Simulation summary

cubic FeSe2 (100) (spin-unpolarized) was studied in r2SCAN meta-GGA, where its surface energy equals 0.93 J/m2.
Within r2SCAN meta-GGA, brannerite-type CdV2O6 (10-1) is found to have a surface energy of 0.49 J/m2.
Within r2SCAN meta-GGA, Zn3GaO3N (11-21) [P3m1, no. 156] (remark: may be polar) is found to have a surface energy of 1.65 J/m2.
The (311) surface plane of Sc2RuRh intermetallic [Fm-3m, no. 225] was studied in r2SCAN meta-GGA, where its surface energy equals 2.20 J/m2.
Sc12Al11AsN24 (10-1) [Pm, no. 6] was studied in r2SCAN meta-GGA (remark: may be polar), where its surface energy equals 1.77 J/m2.
The (310) surface plane of sodium uranium oxide (Na3U4O12) [Im-3, no. 204] was studied in r2SCAN meta-GGA, where its surface energy equals 1.07 J/m2.
The (110) surface plane of niobium nickel carbide (Nb3Ni3C) [Fd-3m, no. 227] was studied in r2SCAN meta-GGA, where its surface energy equals 2.49 J/m2.
inverse perovskite Ba3PbO (100) [Pm-3m, no. 221] was studied in r²SCAN+rVV10, where its surface energy equals 0.75 J/m2.
The (111) surface plane of thorium hafnium niobium carbide (ThHfNb2C4) [P2/m, no. 10] was studied in r2SCAN meta-GGA, where its surface energy equals 1.09 J/m2.
TeS4O14 (010) [P21/c, no. 14] was studied in r²SCAN+rVV10, where its surface energy equals 0.24 J/m2.
The (02-21) surface plane of Co3Ga2 intermetallic [R-3m, no. 166] was studied in r2SCAN meta-GGA, where its surface energy equals 1.67 J/m2.
Within r2SCAN meta-GGA, the (021) surface plane of bismuth vanadium nitride (BiV47N24) [Cm, no. 8] is found to have a surface energy of 2.47 J/m2.
α-Al2O3 (01-15) was studied in r2SCAN meta-GGA, where its surface energy equals 2.26 J/m2. As measured, Al2O3 (R-3c) has a mean surface energy of 1 J/m² (from equilibrium with liquid nickel, sessile drop).
ZnXe7I8F56 (021) [C2/m, no. 12] was studied in r²SCAN+rVV10, where its surface energy equals 0.19 J/m2.
The (10-11) surface plane of bismuth indium oxide (Bi2InO6) [P321, no. 150] was studied in r²SCAN+rVV10, where its surface energy equals 1.07 J/m2.
Within r²SCAN+rVV10, the (132) surface plane of mercury beryllium selenide (Hg4BeSe5) [I-4, no. 82] is found to have a surface energy of 0.36 J/m2.
The (11-20) surface plane of manganese iron silicide (Mn3Fe3Si2) [R3m, no. 160] was studied in r2SCAN meta-GGA, where its surface energy equals 1.82 J/m2.
The (113) surface of TbNi2Sb2 [P4/nmm] (no spin) was studied in r2SCAN meta-GGA, where its surface energy equals 0.92 J/m2.
Ag2MgGeSe4 (103) [I-4, no. 82] was studied in r2SCAN meta-GGA, where its surface energy equals 0.46 J/m2.
Within r2SCAN meta-GGA, the (0001) surface of Ta8Rh [R-3] is found to have a surface energy of 2.86 J/m2.
Within r2SCAN meta-GGA, LiHgAsO4 (100) [Cmcm, no. 63] is found to have a surface energy of 0.45 J/m2.
Within r2SCAN meta-GGA, the (10-10) surface plane of LaCu5Sn intermetallic [P63/mmc, no. 194] is found to have a surface energy of 1.22 J/m2.
The (001) surface of NbZn5 [P4/mmm] was studied in r2SCAN meta-GGA, where its surface energy equals 0.94 J/m2.
Within r2SCAN meta-GGA, the (102) surface of Pd5HgSb [P4/mmm] is found to have a surface energy of 1.21 J/m2.
Within r2SCAN meta-GGA, the (0001) surface plane of magnesium zinc phosphide (MgZn2P2) [P-3m1, no. 164] is found to have a surface energy of 0.56 J/m2.
The (10-12) surface plane of barium lead oxide (BaPb3O4) [P-62c, no. 190] was studied in r2SCAN meta-GGA, where its surface energy equals 0.54 J/m2.
Ag2HgSnSe2S2 (20-1) [C2, no. 5] was studied in r²SCAN+rVV10 (remark: perhaps lowered by a distortion), where its surface energy equals 0.43 J/m2.
The (105) surface plane of lithium hafnium nitride (LiHf2N3) [Immm, no. 71] was studied in r2SCAN meta-GGA, where its surface energy equals 1.55 J/m2.
The (31-2) surface of MgZr4N5 [C2/m] was studied in r2SCAN meta-GGA, where its surface energy equals 1.50 J/m2.
The (11-20) surface of Ba8Pt7HfTe8O48 [P312] was studied in r2SCAN meta-GGA, where its surface energy equals 1.78 J/m2.
Within r2SCAN meta-GGA, the (211) surface of Zr4CuSi [P4/mcc] is found to have a surface energy of 1.82 J/m2.
Within r2SCAN meta-GGA, the (20-1) surface plane of Ca3AuSn3 intermetallic [C2/m, no. 12] is found to have a surface energy of 0.53 J/m2.